| Formula | Symmetry | Functional | Remark | Result | expt. |
|---|---|---|---|---|---|
| Ta₅Ru₆Ge | Immm | r2SCAN | metallic, and in good metals electrons carry most of the heat | B/G ratio 2.81; longitudinal sound velocity 5.25 km/s; speed of sound (transverse waves) 2.58 km/s; average elastic wave velocity vm 2.90 km/s; Debye temperature 347 K; minimum lattice contribution to the thermal conductivity 0.94 W/m-K | - |
| SrNi₂(PO₄)₂ | R-3 | r²SCAN+U | - | mh (∥ ab) 4.9 m₀; effective hole mass along the crystallographic c axis 16 m₀ | - |
| Y₂Pt₆CuB | R-3m | r2SCAN | - | plasma frequency ωp 3.65 eV; √⟨v_F²⟩ 4.85 ×10⁵ m/s; ρ0λ product 18.7 ×10⁻¹⁶ Ω m²; minimum plasma energy ħω_p 3.10 eV; largest principal value of ωp 3.89 eV; ρλ product along the best axis 16.1 ×10⁻¹⁶ Ω m² | - |
| Hf2Co21B6 | Fm-3m | r2SCAN | - | μ_0M_s 1.10 T; P(EF) -61 % | - |
| C₁₈H₈F₁₆I₂N₄ | P-1 | r2SCAN | - | r2SCAN-calculated gap in the absence of spin-orbit effects 2.00 eV | - |
| Ca(SCN)₂·2H₂O | Pnma | r²SCAN+rVV10 | - | average QTAIM charge of Ca 1.65 e; average QTAIM charge of C 0.58 e; average QTAIM charge of O -1.26 e; average QTAIM charge of N -1.44 e; average QTAIM charge of H 0.61 e; average QTAIM charge of S 0.08 e | - |
| Nb₂BC | Cmcm | r2SCAN | - | NN B–B separation 1.83 angstrom; dNN(Nb–C) 2.14 angstrom | - |
| Y₄Pd₂InGe₄ | C2/m | r2SCAN | - | real part ε1 of the complex permittivity for 633 nm light 5.6; imaginary part of the dielectric constant at a wavelength of 633 nm 23 | - |
| KTl₃Br₆ | P2₁/c | r²SCAN+rVV10 | - | formation energy from the elements -1.01 eV/atom | - |
| Nb2NiB2 | Cmmm | r2SCAN | - | NN B–B separation 1.80 angstrom; dNN(Ni–B) 2.31 angstrom; dNN(Nb–B) 2.39 angstrom | - |
| Ba₃AgPuS₆ | R-3c | r²SCAN+rVV10 | - | normalized first moment of the occupied Pu 5f projected density of states about the VBM -1.52 eV; number of 3p electrons per sulfur atom in filled states 4.9; normalized first moment of the occupied S 3p projected density of states about the VBM -1.86 eV | - |
| La3Ni2RhPt6 | R-3m | r2SCAN | - | La 5d contribution to N(EF) in states per eV per La atom 0.49; La 4f contribution to N(EF) in states per eV per La atom 0.066; Ni 3d contribution to N(EF) in states per eV per Ni atom 0.52; Rh 4d contribution to N(EF) in states per eV per Rh atom 0.56; Pt 5d contribution to N(EF) in states per eV per Pt atom 0.36 | - |
| Nb2Ni12P7 | P-6 | r2SCAN | - | average volume of niobium atoms by Bader partitioning 13.3 Å³; average volume of nickel atoms by Bader partitioning 9.9 Å³; average volume of phosphorus atoms by Bader partitioning 13.5 Å³ | - |
| RbYbSiS₄ | P2₁2₁2₁ | r²SCAN+rVV10 | - | EFG Vzz (Rb) 3.22 ×10²¹ V/m²; EFG asymmetry parameter η at the Rb site 0.39; unsigned quadrupole coupling constant (QCC) of Rb 10.4 MHz; highest zero-field quadrupole resonance frequency of the Rb nuclei 5.33 MHz; EFG Vzz (Si) -0.95 ×10²¹ V/m²; EFG asymmetry parameter η at the Si site 0.63 | - |
| MnAsSe | P2₁/c | r2SCAN | - | bulk resistivity times mean free path along the axis where the product is largest 52.2 ×10⁻¹⁶ Ω m²; transport spin polarisation 100 % | - |
| Sn₄AsSe₃ | I4/mmm | r²SCAN+rVV10 | - | mean imaginary dielectric constant ε₂ due to interband transitions at wavelengths of 800 to 2500 nm 24 | - |
| Pt₂Ga₅ | C2/c | r2SCAN | - | DOS at EF 0.18 per eV per atom | - |
| C₂₂H₃₀N₄O₁₂Zn₃ | P-1 | r²SCAN + spin-orbit coupling | - | spin splitting of the valence band 0.00 meV; coefficient α of the SOC-induced valence-band spin splitting 0.00 eV Å; spin splitting of the conduction band 0.00 meV; SOC-induced spin-splitting parameter α (conduction band) 0.00 eV Å | - |
| YbAu₃ | Pmmn | r2SCAN | - | number of 5d electrons per ytterbium atom in filled states 2.2; normalized first moment of the occupied Yb 5d projected density of states about EF -3.67 eV; number of 4f electrons per ytterbium atom in filled states 13.6; normalized first moment of the occupied Yb 4f projected density of states about EF -0.61 eV; number of 5d electrons per gold atom in filled states 9.7; normalized first moment of the occupied Au 5d projected density of states about EF -4.49 eV | - |
| Ti₂Ta₄Al₃C₃ | C2/c | r2SCAN | - | second-order elastic constant C44 150 GPa; second-order elastic constant C55 150 GPa; second-order elastic constant C66 133 GPa; second-order elastic constant C15 0.1 GPa; second-order elastic constant C25 -0.1 GPa; second-order elastic constant C35 0.1 GPa | - |
| In₃S₄ | R-3m | r²SCAN+rVV10 | - | computed VBM–CBM gap 0.00 eV | - |
| NaSm₂CuS₄ | Cmcm | r²SCAN shifted to the HSE06 gap | - | refractive index for 589 nm light polarised parallel to the a-axis 2.60; refractive index along the b axis at 589 nm 2.57; real part of the refractive index for E ∥ c at 589 nm 2.71 | - |
| TiMo2Ga2 | P4/mbm | r2SCAN | - | reflectivity (450 nm) 52 %; reflectivity (550 nm) 49 %; reflectivity (633 nm) 51 %; reflectivity (650 nm) 51 % | - |
| LiAgMoCl₆ | P-31c | r²SCAN+U | - | conduction-band effective mass 3.10 m₀ | - |
| double perovskite Sr₂CuTeO₆ | - | r2SCAN | - | modulus of rigidity (G) 55.0 GPa; Young's modulus (Y) 145 GPa; Poisson's ratio σ 0.32; density 6.11 g/cm³; inverse volume compressibility 129 GPa; A^U 0.50 | - |
| bayerite (Al(OH)₃) | - | r²SCAN+rVV10 shifted to the HSE06 gap | - | refractive index in the long-wavelength limit 1.58; electronic part of the relative permittivity (εel) 2.49; index of refraction at 589 nm 1.59; double refraction at long wavelengths 0.027; birefringence Δn at 589 nm 0.027; Abbe value 91 | Al(OH)3 (gibbsite, P21/c): refractive index = 1.566 (at 589 nm), size of the birefringence = 0.022 (at 589 nm) |
| Fe₅GaAl₂ | I4/mmm | r2SCAN | - | normalized volume derivative of the magnetic moment, (V/M)(dM/dV) 0.89; inverse volume compressibility 113 GPa | - |
| KBa4Sb3O12 | Im-3m | r2SCAN | - | r2SCAN-calculated gap in the absence of spin-orbit effects 2.89 eV | - |
| LaY3In2 | Pmc21 | r2SCAN | - | formation energy from the elements -0.48 eV/atom | - |
| La₂Pt₈Ge | Amm2 | r2SCAN | - | volume per atom 19.0 Å3/atom | - |
| Ba₆AgZn₂ | Immm | r2SCAN | - | formation energy from the elements -0.11 eV/atom | - |
| Zr₄GaAl | P4/mcc | r2SCAN | - | L* (CIELAB colour) 76; a* value -2; CIELAB b* (+ yellow, − blue) 0.00; colour coordinate C* (CIELAB) 2 | - |